First-principles data

When tetragonal CaAg₂Zn₂ (I4/mmm, no. 139) is calculated with PET-MAD-S 1.6 (machine-learned potential), the shear modulus (VRH average) is 13.58 GPa, the E_Hill is 37.69 GPa, the second-order elastic constant C11 is 66.26 GPa, the second-order elastic constant C12 is 41.77 GPa, the second-order elastic constant C13 is 58.44 GPa and the second-order elastic constant C33 is 80.16 GPa. We ran PET-OMAD-S (machine-learned potential) on Ag4Al3GaS8 (C2) and found that its transverse acoustic velocity vT in polycrystalline form is 2.142 km s⁻¹ and its elastic Debye temperature θD is 261.9 K. When spinel tin nitride (Fd3̄m, no. 227) is calculated with DFT-HSE06 (remark: doubtful), the directionally averaged hole effective mass (harmonic mean) is 1.144 m_0. When an orthorhombic Ir₃B₂(010) slab (Fdd2, no. 43) (6.0 Å thick film) is calculated with DFT-PBEsol, the theoretical bandgap is 0.00 eV. When tetragonal LaRhGa₄Si₂ (P4/mmm, no. 123) is calculated with HISS, the mean atomic volume is 18.0 Å³ per atom. We ran DFT-HSE06 on a (100)-cut slab of NiAl₂ (t_film ≈ 8 Å, surface ∥ parent {100}_tet, Ga replacing the outermost Al) (remark: doubtful) and found that its electronic DOS in a window of about ±0.2 eV centered on the Fermi energy is 0.216 states/eV per atom. We ran DFT-r2SCAN on a nanosheet of rhombohedral MnC₂O₆ (R3̄, no. 148) (N = 4 layers) (remark: doubtful: the result may have an error that comes from the set-up or the analysis) and found that its effective mass of electrons is 5.48 m_0. When monoclinic PdAu₂Sn₂ (C2/c, no. 15) is calculated with DFT-r2SCAN, the a-axis length is 9.057 angstrom, the unit-cell edge length b is 6.733 angstrom, the c is 6.991 angstrom, the mass per unit volume is 12.28 g/cm^3, the average distance from each atom to its closest neighbor is 2.801 angstrom and the lattice angle β of the conventional cell is 110.6 deg. When substitutional N on the S site (site 1 of 8) in trigonal Hf₂ZrNbS₈ (P3m1, no. 156) (1 out of 24) is calculated with PBEsol+DMFT, the long-time d-shell moment in the paramagnet (maximum over sites) is 0.264 μB and the largest instantaneous d-shell magnetic moment is 1.687 μB. When a neutral Cu vacancy (site 3 of 3) in PtCu3 (C2/m) (32-atom cell) is calculated with DFT-r2SCAN, the mean radial displacement of the defect's first coordination shell (positive outward) is -0.025 angstrom and the displacement d_max of the most displaced host atom is 0.030 angstrom. We ran DFT-HSE06 on monoclinic RuPd₃Ge₄ (Pm, no. 6) (remark: doubtful: it includes the strain energy of another functional's geometry) and found that its formation energy from the elements is -0.54 eV/atom. We ran DFT-r2SCAN on Zr5SeO7 (R3m) and found that its electronic DOS in a window of about ±0.4 eV centered on the Fermi energy is 0.259 states/eV per atom and its excess enthalpy over a mechanical mixture of R3̄m Zr₅O₈ and R3̄m Zr₅Se₈ is 68.38 meV/atom.